DFT results

Mo2WSi6 (C222), uniaxial [010] strain of -1.5% by GGA-PBEsol → volume per atom 13.1 Å3/atom